Computed values

1. aqueous [Si(C6H4NO2)(OH)4]⁻, octahedral, singlet, ligand bound by 1 carboxyl O and 1 ring N; ligand, in any protonation state: picolinate: B3LYP-D4/C-PCM with 12 explicit outer waters mean bond length from Si to the ligand's carboxyl O 1.883 Å, mean bond length from Si to the ligand's ring N 2.045 Å, mean bond length from Si to hydroxide 1.744 Å, number of hydrogen bonds donated to the outer waters 3, number of hydrogen bonds accepted from the outer waters 7
2. aqueous species Si(C$_2$O$_4$)$_2$(OH)$_2$²⁻, octahedral, singlet, ligand bound by 4 carboxyl O; ligand, in any protonation state: oxalate: B3LYP-D4/C-PCM with 12 explicit outer waters mean bond length from Si to the ligand's carboxyl O 1.839 Å, mean bond length from Si to hydroxide 1.708 Å, number of hydrogen bonds donated to the outer waters 2, number of hydrogen bonds accepted from the outer waters 9